First-principles data

compound & space group & system & functional & result \\
\hline
ZrAuLi$_{2}$ & Pmm2 & - & PBEsol & Poisson's ratio from the Hill-averaged bulk and shear moduli 0.292; polycrystalline P-wave velocity 3.099 km s⁻¹; transverse elastic wave velocity in the polycrystal 1.679 km s⁻¹; Debye temperature from elastic constants 213.8 K \\
BaPtZn$_{2}$Si & I4mm & same cell size and shape as BaPtZn$_{2}$Ge & r2SCAN & intrinsic resistivity at 300 K 26 micro-ohm cm \\
NiIn$_{4}$ & Pm-3m & - & HISS+SOC & computed bandgap energy 0.0 eV \\
Cs$_{2}$NaTlF$_{6}$ & Fm-3m & - & evGW@r2SCAN & computed E$_{g}$^dir 8.180 eV \\